Calculated properties

Calculations on Cs3Tl2InO6 (C2/m) with r2SCAN yield an average bond length from Tl to its 6 closest atoms of 2.352 Å and an average bond length from In to its 6 closest atoms of 2.253 Å.